{"formula": "HCl adsorbed on an α-cristobalite SiO2(101) slab carrying 4.9 Si-CH3 per nm²", "case": "undissociated, 0.61 molecules/nm²", "xc": "rev-vdW-DF2//r2SCAN+rVV10", "remark": "not checked against measurements", "adsorption energy E_ads (negative = exothermic) [eV]": -0.31}